Task: estimate the r2SCAN+rVV10 result for polar orthorhombic (Pca21) ZrO2 with Ba on 3.12% of the cation sites and compensating vacancies on 1.56% of the O sites (clamped to the polar phase's (111) plane at +1% biaxial strain, in its own lowest orientation, one quasi-random Zr31BaO63 cell) (remark: not checked against measurements).
Answer: ΔE vs. polar Pca21 film 0.0 meV per formula unit

Task: estimate the r2SCAN+rVV10 result for the reaction [CH3S]* + Mo(CO)6 → [CH3S]Mo(CO)5* + CO at a full inhibitor layer of methanethiol (bound by MeSH → CH3S* + ½ H2; 7.8 per nm²), less one molecule per cell, on bare Mo(110) surface (surface cell area 1.54 nm²) (remark: not checked against measurements).
Answer: energy of the adsorbed products relative to the separated reactants -0.04 eV

Task: estimate the DFT-PBEsol result for diffusion of boron along the Σ5 (310)[001] symmetrical tilt grain boundary in body-centered cubic tungsten (remark: the same calculation in r2SCAN missed its lab check).
Answer: interstitial B E_m ∥ [001] 2.80 eV and interstitial B E_m ∥ [1-30] 2.80 eV

Q: What does PBEsol (partly with r2SCAN force constants) + T-matrix and Boltzmann transport give for a substitutional Hf impurity at the Ga site in rhombohedral ZnInGaO4 (IGZO) in R3m (ordered structure, charge state +1, phonon-carrier scattering neglected, directionally averaged) (remark: the same calculation in r2SCAN missed its lab check on dopants that give free carriers; the defect's scattering is probably a little low; the real, disordered material conducts heat much less well)?
A: The κ_L at 300 K with 1 × 10¹⁷ defects/cm³ is 23.2 W/(m K), the κ_ph (T = 300 K, n_def = 1 × 10¹⁸ cm⁻³) is 23.2 W/(m K), the 300 K lattice thermal conductivity at a defect density of 1E19 cm-3 is 22.8 W/(m K), the κ_latt(300 K) at a defect concentration of 1×10²⁰ cm⁻³ is 19.8 W/(m K) and the κ_ph (T = 300 K, n_def = 1 × 10²¹ cm⁻³) is 11.9 W/(m K).

Q: What does DFT-r2SCAN give for an O atom (bonded to 2 In and 2 Ga; to 1 In and 2 Ga without the defect; 3.97 Å from the defect) at an O vacancy holding one H (charge -1; as H on metal; the missing O was bonded to 2 In and 1 Ga; nearest metals In at 2.0 Å, In at 2.0 Å, In at 3.4 Å, In at 3.4 Å and In at 3.5 Å) in amorphous In-Ga oxide (In:Ga = 3:1) (remark: not checked against measurements; a learned potential made the glass; metals trap two of the electrons, and in HSE06 such forms are almost never as stable as charge +1; without the cell's charged background, about 0.2 eV higher per unit of positive charge; with the core hole its sign may differ)?
A: The O 1s binding energy shift without final-state effects, relative to the O average in the defect-free film is -0.10 eV and the O 1s binding energy shift without final-state effects, relative to the same atom in the absence of the defect is -0.31 eV.

Task: estimate the ωB97M-V/C-PCM//B3LYP-D4 with no outer waters and a literature proton hydration energy result for the aqueous equilibrium [Sb(H2PO4)(OH)2(H2O)2] ⇌ [Sb(HPO4)(OH)2(H2O)]⁻ + H2O + H⁺ (ligand, in any protonation state: phosphate) (remark: the same calculation in ωB97M-V/SMD missed its lab check).
Answer: dissociation constant (pKa, 25 °C) 4.2

Q: What does DFT-r2SCAN give for substitutional S on the Si site at a stacking fault on the (110) plane in tetragonal WSi2 (tungsten silicide) in I4/mmm (one half-crystal displaced by 1/4[1-11] relative to the other)?
A: The QTAIM charge of S in the site adjacent to the fault plane is -0.90 e, the nearest-neighbor distance of S on the site nearest the fault plane is 2.507 angstrom, the sulfur Bader net charge away from the fault (bulk-like site) is -0.89 e, the d_NN(S) far from the fault is 2.58 angstrom and the V_rel (far from the fault) is 1.3 Å3.

Q: What does r2SCAN+rVV10 give for vacancy-compensated Sr-doped Pca2₁ HfO2 (Sr on 6.25% of cation sites, vacancies on 3.12% of O sites) with the dopants filling adjacent cation planes normal to b in turn (fully relaxed Hf30Sr2O62 supercell, single-domain, x_1 along the long axis and x_3 along P, with P referenced to fluorite) (remark: not checked against measurements)?
A: The elastic tensor component C44 is 91 GPa, the elastic tensor component C55 is 78 GPa and the elastic tensor component C66 is 113 GPa.

Task: estimate the LAK ΔSCF on r2SCAN geometries result for a Zn atom (with a share of the trapped electrons; neighbours O at 1.95, 1.97 and 1.99 Å; nearest metal Zn at 2.63 Å; 2.49 Å from the defect) at interstitial H (charge -1; as a hydroxyl; nearest metals Zn at 2.4 Å, Zn at 2.5 Å, Zn at 2.5 Å, Zn at 2.6 Å and Zn at 2.7 Å) in amorphous oxide of In and Zn in the atomic ratio 1:5 (remark: not checked against measurements; a learned potential made the glass; metals trap two of the electrons, and in HSE06 such forms are almost never as stable as charge +1; includes a lasting rearrangement of the glass; without the cell's charged background, about 0.2 eV higher per unit of positive charge).
Answer: Zn 2p binding energy relative to the average for zinc in the defect-free film 0.24 eV

Q: What does r2SCAN+rVV10 with PBEsol's Born charges and ε∞ give for an anatase cell of 16 TiO2 units in which boron replaces 2 of the titanium atoms and 1 oxygen atom is missing (lowest in energy of the arrangements tried, relaxed to σ_ij = 0, P-1 space group, ideal anatase frame with a ≤ b, one domain, fixed-strain response at 0 K) (remark: this method missed its lab check)?
A: The dielectric constant along a between fields of ±1 MV/cm is 38.7, the P_a(1 MV/cm) − P_a(0) is 3.34 μC cm⁻² and the dielectric energy density under a field of 1 MV/cm applied along a is 1.67 J/cm³.

Q: What does B2GP-PLYP-D3(BJ)//ωB97X-D3(BJ) give for the gas-phase dissociative electron attachment e⁻ + WCl5(NHMe) → WCl4(NHMe) + Cl⁻ (remark: not checked against measurements)?
A: The reaction threshold energy from thermochemistry at 0 K is -1.27 eV.

Task: estimate the B2GP-PLYP-D3(BJ)//ωB97X-D3(BJ) result for gaseous TaCl4(OH) (name: tetrachloro(hydroxo)tantalum) (remark: not checked against measurements).
Answer: vertical IP 11.21 eV, ionization energy (adiabatic) 9.98 eV, vertical electron affinity (VEA) 1.91 eV, adiabatic electron affinity 2.21 eV and VDE of the anion 2.51 eV

Q: What does r2SCAN + T-matrix and Boltzmann transport give for P on Ga's site in beta-Ga2O3 in C2/m (tetrahedral Ga site, charge +2, no free-carrier scattering, 1e20 defects/cm³, averaged over directions) (remark: this method missed its lab check on dopants that give free carriers; the defect's scattering is probably a little low)?
A: The lattice thermal conductivity at 300 K with a boundary scattering length of 20 nm is 5.21 W/(m K), the lattice thermal conductivity at 300 K with a boundary scattering length of 100 nm is 8.26 W/(m K) and the lattice thermal conductivity at 300 K with a boundary scattering length of 1000 nm is 12.7 W/(m K).

Task: estimate the harmonic transition-state theory on RPBE//rev-vdW-DF2 result for the reaction Al(acac)Cl* → AlCl* + acac* on Al-terminated RuAl(100) (acac: acetylacetonate).
Answer: log10 of the forward rate constant in s⁻¹ at 200 °C -1.4, log10 of the forward rate constant in s⁻¹ at 300 °C 1.6, log10 of the forward rate constant in s⁻¹ at 400 °C 3.7 and log10(k_rev/s⁻¹) at 300 °C, per site at unit coverages 12.6

Q: What does PBEsol + Boltzmann transport with a constant mean free path give for TiRuSi in Ima2 (r2SCAN structure, axes c < a < b) (remark: not checked against measurements)?
A: The transverse orbital magnetoresistance Δρ/ρ at Bλ = 100 T nm (averaged over three axes) is 1.7 %, the transverse orbital magnetoresistance Δρ/ρ at Bλ = 1000 T nm (averaged over three axes) is 42 %, the longitudinal orbital magnetoresistance Δρ/ρ at Bℓ = 100 T nm, averaged over three axes is 0.67 % and the longitudinal orbital magnetoresistance Δρ/ρ at Bℓ = 1000 T nm, averaged over three axes is 14 %.

Q: What does DFT-HSE06 give for a substitutional Fe impurity at the Hf site in monoclinic hafnium(IV) oxide (charge -1, spin 5/2, about C1 symmetry, nucleus: O with 3 Hf at 2.11 to 2.23 Å and 1 Fe at 2.20 Å, 2.2 Å from the atom with the most spin)?
A: The oxygen-17 hyperfine interaction tensor eigenvalue closest to zero is -4.65 MHz, the ¹⁷O principal hyperfine coupling constant (middle by magnitude) is -5.29 MHz, the principal component of A(¹⁷O) with the largest absolute value is -12.7 MHz and the core-polarization contribution to the ¹⁷O isotropic hyperfine coupling constant is 1.89 MHz.